Calculated properties

CoSi (cobalt monosilicide) in P213, ruthenium dopant on a silicon site; DFT (PBEsol) (remark: not checked against measurements; it's magnetic in only some functionals); formation energy relative to the most stable Ru site in the extreme Co-rich limit, where a native defect has zero formation energy 0.55 eV; formation energy relative to the most stable Ru site in the extreme Si-rich limit, where a native defect has zero formation energy 4.63 eV; relative formation energy of Ru (most stable site = 0) at chemical potentials midway between the two limits 2.59 eV
Sn single atom on defective free-standing 1H-MoS2 monolayer with a seven-atom vacancy (1 Mo + its 6 S neighbours), as adsorbed, periodic sheet model with 74 atoms; HSE06+rVV10 on r²SCAN+rVV10 geometries; E_HOMO vs. vacuum level on the side with the atom -6.21 eV; E_LUMO vs. vacuum level on the side with the atom -5.23 eV
Li and B co-doped wurtzite ZnO (8.33% and 8.33% of cation sites, respectively), fully relaxed, single Zn40Li4B4O48 SQS, single domain; DFT-LDA (remark: not checked against measurements); second-order elastic constant C11 177 GPa; second-order elastic constant C12 101 GPa; second-order elastic constant C13 93 GPa; second-order elastic constant C33 204 GPa; second-order elastic constant C44 36 GPa
the gas-phase reaction GaMe2(nPr) → GaMe2 + nPr; ωB97M-V//PBE0-D3(BJ) (remark: not checked against measurements); enthalpy of bond dissociation at 298 K 299.7 kJ mol⁻¹; ΔrG (298 K, 1 bar) 246 kJ mol⁻¹; ΔrG (500 K, 1 bar) 209 kJ mol⁻¹; ΔrG (700 K, 1 bar) 171 kJ mol⁻¹
TiAlN2 (titanium aluminum nitride) in I41/amd, neutral nitrogen vacancy, Δμ_N = 0 relative to the pure element; r²SCAN+rVV10 on rescaled r²SCAN geometries (remark: not checked against measurements); defect formation enthalpy ΔHf 4.3 eV
adlayer of RhCp on Rh(211), A = 1.07 nm²; rev-vdW-DF2 (remark: at best metastable in rev-vdW-DF2; a forced packing, past saturation); Φ(θ = 4.7 nm⁻²) 3.84 eV; mean Bader partial charge summed over each adsorbate, at 4.7 adsorbates per square nanometer -0.01 e
Pd2Al3 in P-3m1, Al on Pd's site; PBEsol + dilute-defect thermodynamics (remark: not checked against measurements); effective formation energy at 300 °C in the stoichiometric crystal 0.52 eV; effective formation energy at 300 °C with 0.2 at.% excess Al -0.11 eV; effective formation energy at 300 °C with 0.2 at.% excess Pd 1.30 eV
gaseous MoO2Me, name: methyldioxomolybdenum; binary-encounter-Bethe (BEB) theory on Hartree-Fock orbitals with an ωB97M-V threshold (remark: not checked against measurements; Hartree-Fock's electronic state may differ from DFT's); total EI cross section (70 eV) 9.35 Å²; total EI cross section (100 eV) 9.45 Å²; total EI cross section (200 eV) 7.95 Å²; total EI cross section (500 eV) 4.89 Å²; total EI cross section (1000 eV) 3.03 Å²
hexagonal gallium mononitride, boron dopant on a gallium site, charge +1, spin 1/2, about C3v symmetry, nucleus: Ga with 4 N at 1.93 to 2.05 Å, 5.2 Å from the atom with the most spin, mean of 3 alike; HSE06 hybrid DFT (remark: the isotropic part lacks core polarization); smallest-magnitude principal value of the ⁶⁹Ga hyperfine tensor -5.19 MHz; ⁶⁹Ga principal hyperfine coupling constant (second largest in magnitude) -8.30 MHz; gallium-69 hyperfine parameter along the principal axis of strongest coupling -8.36 MHz
Ta-doped β-Ga2O3 (C2/m, 8.33% of Ga sites substituted, 3.2×10²¹ cm⁻³), dopants: neutral and periodic, site neighbors: 6 O, lattice: undoped r2SCAN, SOC: off; r2SCAN meta-GGA (remark: the same calculation in HSE06 missed its lab check; dopant states pin the Fermi level, so the carrier count is an estimate); theoretical doping-induced change in the separation of the host-like conduction and valence band edges 0.204 eV
clean W(110), reaction Mo(C6H6)2 → C12H11Mo* + H* (by C-H scission) at a full inhibitor layer of butanethiol (bound by BuSH → C4H9* + S* + ½ H2; 2.7 per nm²), less one molecule per cell,, supercell area of 1.48 nm²; r²SCAN+rVV10 (remark: not checked against measurements; a higher saddle may lie on the way; a spectator ligand has slipped on or left its metal; a structure isn't fully relaxed; an unconfirmed saddle; the inhibitors move aside, over an unknown barrier); apparent barrier (transition state vs. separated reactants) -2.12 eV; ΔETS, inhibited minus uninhibited surface, each at its best site 1.73 eV
amorphous SiO2 with 4.1 OH per 100 Å² of surface, reaction O-H* + MoCl5 → O-MoCl4* + HCl at a full inhibitor layer of butylphosphonic acid (bound by BuPO3H2 + OH* → PC4H10O3* + H2O; 3.4 per nm²), less one molecule per cell,, supercell area of 1.45 nm²; HSE06-D3(BJ)//r²SCAN+rVV10 (remark: not checked against measurements; one patch of a glass that a learned potential made; the slab has a lower form); reaction energy from the separated reactants to the adsorbed products -1.12 eV
reaction ZrH3Cl(g) + e⁻ → ZrH3⁺(g) + Cl⁻(g) + e⁻; PBE0-D3(BJ)//ωB97X-D3(BJ) (remark: not checked against measurements); minimum energy thermochemically required for the reaction at 0 K 9.17 eV
gaseous IrCl, name: iridium monochloride; PBE0-D3(BJ)//ωB97X-D3(BJ) (remark: the singlet is spin-contaminated, so the true gap is probably about twice this); singlet–triplet splitting ΔEST (singlet minus triplet, no ZPE) 0.33 eV
WAlB in Cmcm; PBEsol + Boltzmann transport (remark: the same calculation in r2SCAN missed its lab check); electrical resistivity due to phonon scattering at 673 K, current along a 29.4 μΩ·cm; ρb(673 K), phonon-limited 140 μΩ·cm; ρph along the c axis at 673 K 50.6 μΩ·cm; average electrical resistivity over crystal directions at 673 K, phonon scattering only 49.3 μΩ·cm
reaction HCl* → Cl* + H* on Si-terminated tetragonal MoSi2(112) precovered with 4.8 Si per nm², A = 1.24 nm²; RPBE//rev-vdW-DF2 (remark: an adsorbed state may be short-lived); reverse activation energy relative to the separately adsorbed products 1.69 eV